First-principles data

crystal & space group & theory & mean electron mass [electron masses] \\
\hline
triclinic P$_{4}$O$_{7}$Se & P-1 & r2SCAN+rVV10 & 1.60 \\